Within r2SCAN, YCoGe2 [Immm, No. 71] is found to have a nearest-neighbour Co–Ge distance of 2.33 Å, a nearest-neighbour Y–Ge distance of 2.88 Å and a nearest-neighbour Y–Co distance of 3.09 Å.

Within r2SCAN, Sc2Ru5SnB2 [P4/mbm, No. 127] is found to have a nearest-neighbour Ru–B distance of 2.18 Å, a nearest-neighbour Ru–Sn distance of 2.69 Å and a nearest-neighbour Sc–B distance of 2.72 Å.

Within r²SCAN+rVV10, RbNI [P21/c] is found to have a N–N nearest-neighbor distance of 1.09 Å, a nearest-neighbour Rb–N distance of 3.16 Å and a nearest-neighbour Rb–I distance of 3.61 Å.

V4SiC2As [P-6m2, No. 187] was studied in r2SCAN, where its nearest-neighbour V–C distance equals 2.05 Å, its nearest-neighbour V–As distance equals 2.52 Å and its nearest-neighbour V–Si distance equals 2.53 Å.